## the interface of In0.5Al0.5As on In0.5Ga0.5As(001)
r2SCAN results
valence band discontinuity ΔEv (positive if higher in In₀.₅Al₀.₅As): -0.21 eV
conduction band discontinuity ΔEc (positive if higher in In₀.₅Al₀.₅As): 0.67 eV